Calculated properties

Q: What does DFT-HSE06 give for N on O's site in Sb2O3 [Pccn] (site 8e at 0.15 0.06 0.86)?
A: The ε(-1/+1) − Ev is 0.71 eV and the Ec − ε(-1/+1) is 2.48 eV.

Q: What does DFT-HSE06 give for Ti_C in orthorhombic Si₂(CN₂)N₂ [Aea2, no. 41] (remark: further charges may be stable)?
A: The ε(0/+1) − Ev is 1.52 eV, the Ec − ε(0/+1) is 4.27 eV, the ε(-2/0) − Ev is 4.30 eV, the Ec − ε(-2/0) is 1.49 eV, the ε(-3/-2) − Ev is 5.18 eV and the Ec − ε(-3/-2) is 0.61 eV.

Q: What does DD-RSH-CAM give for Mg_Lu in monoclinic LuY₃O₆ [C2, no. 5] (site 4c at 0.25 0.28 0.22) (remark: further charges may be stable)?
A: The ε(-1/+1) − Ev is 2.20 eV and the Ec − ε(-1/+1) is 4.83 eV.

Task: estimate the r2SCAN with HSE06 band edges result for Cl_O in monoclinic CaH₂P₂O₇ [C2/c, no. 15] (site 8f at 0.19 0.17 0.17).
Answer: ε(-1/+1) − Ev 4.32 eV and Ec − ε(-1/+1) 3.38 eV

Task: estimate the DD-RSH-CAM result for Al_Mg in orthorhombic Mg₂ZnO₃ [Cmc2₁, no. 36].
Answer: ε(0/+1) − Ev 6.18 eV and Ec − ε(0/+1) 0.11 eV

Task: estimate the DD-RSH-CAM result for Va_O in orthorhombic BiVO₄ (site 8d at 0.15 0.31 0.04) (remark: further charges may be stable).
Answer: ε(+1/+2) − Ev 2.38 eV and Ec − ε(+1/+2) 2.13 eV

Q: What does DFT-HSE06 give for Rbᵢ in monoclinic Rb₂Ag₄S₃ [C2/m, no. 12]?
A: The ε(0/+1) − Ev is 0.92 eV and the Ec − ε(0/+1) is 0.02 eV.

Task: estimate the r2SCAN with HSE06 band edges result for Zr on Y's site in Ba3Y2O6 [I4/mmm].
Answer: ε(0/+1) − Ev 3.48 eV and Ec − ε(0/+1) 0.51 eV

Q: What does r2SCAN+rVV10 with HSE06 band edges give for Cl_S in monoclinic P₂N₆H₁₀S [P2₁/c, no. 14]?
A: The ε(-1/+1) − Ev is 2.66 eV and the Ec − ε(-1/+1) is 2.99 eV.

Q: What does PBE0 give for Ba_Hf–Sr_Hf in monoclinic HfO₂ [P2₁/c, no. 14] (remark: the host may rearrange around Ba_Hf–Sr_Hf(0))?
A: The ε(-2/0) − Ev is 2.06 eV.

Q: What does DFT-HSE06 give for interstitial O in Ti3GeO8 [C222]?
A: The ε(+2/+3) − Ev is 0.55 eV, the Ec − ε(+2/+3) is 3.41 eV, the ε(0/+2) − Ev is 1.31 eV, the Ec − ε(0/+2) is 2.65 eV, the ε(-2/0) − Ev is 2.90 eV and the Ec − ε(-2/0) is 1.06 eV.

Task: estimate the DFT-HSE06 result for N_O in pseudowollastonite (CaSiO₃) [C2/c, no. 15] (site 8f at 0.11 0.33 0.12) (remark: further charges may be stable).
Answer: ε(-1/0) − Ev 2.11 eV and Ec − ε(-1/0) 4.43 eV

Task: estimate the DFT-r2SCAN result for Ag_Zn–Mg_Zn in ZnO.
Answer: ε(0/+1) − Ev -0.13 eV and ε(-1/0) − Ev 0.48 eV

Task: estimate the r2SCAN with HSE06 band edges result for Vac_Ge in monoclinic TlAlGeS₃ [P2₁/m, no. 11].
Answer: ε(-1/0) − Ev 0.01 eV, Ec − ε(-1/0) 1.10 eV, ε(-2/-1) − Ev 0.05 eV and Ec − ε(-2/-1) 1.06 eV

Task: estimate the DD-RSH-CAM result for I on Se's site in RhPSe [P213] (remark: further charges may be stable).
Answer: ε(0/+1) − Ev 1.64 eV and Ec − ε(0/+1) 0.02 eV

Task: estimate the r2SCAN with HSE06 band edges result for La on Hg's site in MgHgO2 [R-3m] (remark: further charges may be stable).
Answer: ε(+1/+2) − Ev 0.23 eV and Ec − ε(+1/+2) 2.98 eV